Simulation summary

Within HSE06, H interstitial in an amorphous In-Ga mixed oxide (In:Ga = 1:5 by moles of metal) (N = 180 atoms, sample 3, EF − E_CBM = 0, with respect to ½H2) (remark: a learned potential made the glass; the activation energy is too high, to judge by measurements) is found to have a formation plus migration energy for long-range diffusion, from the lowest-energy site, charge state +1 of 0.55 eV.
amorphous indium gallium magnesium oxide (In:Ga:Mg = 1:1:1 in atomic ratio) with interstitial hydrogen (N = 154 atoms, sample 6, EF − E_CBM = 0, with respect to ½H2) was studied in r²SCAN (remark: a learned potential made the glass; the activation energy is too high, to judge by measurements on In-Ga-Zn oxides), where its formation plus migration energy for long-range diffusion, from the lowest-energy site, charge state +1 equals 0.50 eV.
amorphous indium gallium tin oxide (In:Ga:Sn = 4:1:1 in atomic ratio) with interstitial hydrogen (N = 155 atoms, sample 2, EF − E_CBM = 0, with respect to ½H2) was studied in r²SCAN (remark: a learned potential made the glass; the activation energy is too high, to judge by measurements on In-Ga-Zn oxides), where its formation plus migration energy for long-range diffusion, from the lowest-energy site, charge state +1 equals -0.38 eV.
interstitial H in amorphous In-Ga-Zn oxide (In:Ga:Zn = 10:1:1) (177-atom sample no. 5, Fermi level at the conduction band minimum, against ½H2) was studied in r²SCAN (remark: a learned potential made the glass; the activation energy is too high, to judge by measurements), where its formation plus migration energy for long-range diffusion, from the lowest-energy site, charge state +1 equals -0.53 eV.
Within DD-PBE0, interstitial H in amorphous InGaZnO4 of low density (5.24 g/cm³) (168-atom sample no. 8, Fermi level at the conduction band minimum, against ½H2) (remark: a learned potential made the glass; the activation energy is too high, to judge by measurements) is found to have a formation plus migration energy for long-range diffusion, from the lowest-energy site, charge state +1 of 0.89 eV.
amorphous indium hafnium zinc oxide (In:Hf:Zn = 3:1:2 in atomic ratio) with interstitial hydrogen (N = 145 atoms, sample 1, EF − E_CBM = 0, with respect to ½H2) was studied in HISS (remark: a learned potential made the glass; the activation energy is too high, to judge by measurements on In-Ga-Zn oxides), where its formation plus migration energy for long-range diffusion, from the lowest-energy site, charge state +1 equals 0.68 eV.
Within HSE06, amorphous indium tin zinc oxide (In:Sn:Zn = 1:1:1 in atomic ratio) with interstitial hydrogen (mean over samples, EF = Ec, versus ½H2) (remark: a learned potential made the glass; the activation energy is too high, to judge by measurements on In-Ga-Zn oxides) is found to have a formation plus migration energy for long-range diffusion, from the lowest-energy site, charge state +1 of -0.07 eV.
oxygen vacancy in amorphous In–Ga–Zn–O (In:Ga:Zn = 3:1:1) (N = 168 atoms, sample 7, EF − E_CBM = 0, with respect to ½O2) was studied in r²SCAN (remark: a learned potential made the glass; not checked against measurements; corrected for the glass's own relaxation), where its formation plus migration energy for long-range diffusion, from the lowest-energy site, charge state +2 equals 2.38 eV.
H interstitial in an amorphous Ga-Zn mixed oxide (Ga:Zn = 1:1 by moles of metal) (N = 162 atoms, sample 7, EF − E_CBM = 0, with respect to ½H2) was studied in HSE06 (remark: a learned potential made the glass; the activation energy is too high, to judge by measurements), where its formation plus migration energy for long-range diffusion, from the lowest-energy site, charge state +1 equals 0.82 eV.
Within DD-PBE0, interstitial H in amorphous In-Ga-Zn oxide (In:Ga:Zn = 1:1:4) (156-atom sample no. 2, Fermi level at the conduction band minimum, against ½H2) (remark: a learned potential made the glass; the activation energy is too high, to judge by measurements) is found to have a formation plus migration energy for long-range diffusion, from the lowest-energy site, charge state +1 of 0.39 eV.
interstitial H in amorphous In-Ga-Zn oxide (In:Ga:Zn = 4:1:1) (mean over samples, Fermi level at the conduction band minimum, against ½H2) was studied in r²SCAN (remark: a learned potential made the glass; the activation energy is too high, to judge by measurements), where its formation plus migration energy for long-range diffusion, from the lowest-energy site, charge state +1 equals -0.25 eV.